DFT results

Task: estimate the PBE result for HgCuSBr in Pmma (+3% (100) biaxial strain) (remark: doubtful).
Answer: m_h* (harmonic average over directions) 2.142 m_e

Q: What does PET-MAD-S 1.6 (machine-learned potential) give for SrMgF4 in P4/nmm?
A: The enthalpy of formation is -3.9 eV atom⁻¹.

Q: What does PBEsol give for Cd5S3Se2 in Cm?
A: The mean atomic volume is 26 Å³ per atom.

Q: What does PBE give for Al3GaO6 in Cm?
A: The shortest O nearest-neighbour distance is 1.773 Å and the longest O–X distance (X = first-shell neighbor) is 2.084 Å.